Zr5GaSn2 in I4/mcm | PET-OMat-S (machine-learned potential) | mean atomic volume: 21.7 Å^3/atom
hexagonal Ni7Nb in P-6m2, hexagonal | r2SCAN meta-GGA | B0: 226 GPa
Cd3Hg3Se2Te4 in Cm | MACE-MPA-0 (machine-learned potential) | mean atomic volume: 34.6 Å^3/atom
8H-ZnS, initial space group P63mc | DFT (PBEsol) | theoretical band-gap energy: 2.10 eV [experiment: band gap = 3.83 eV (8H)]
rhombohedral SnTe2 in R-3m, rhombohedral | r2SCAN meta-GGA | theoretical band-gap energy: 0.00 eV
monoclinic Cd4Ba3Ge2 in C2/m, monoclinic, using the Ba3Zn4Ge2 cell parameters | r2SCAN meta-GGA | average nearest-neighbour interatomic distance: 2.839 Å | Cd-site bond length averaged over the 3 nearest neighbours: 2.604 Å
rhombohedral LuOF in R-3m, rhombohedral | HSE06 hybrid DFT | B0: 151 GPa
rhombohedral Al2Mg3Se6 in R3, rhombohedral | DFT (PBEsol) | E_form: -1.01 eV atom⁻¹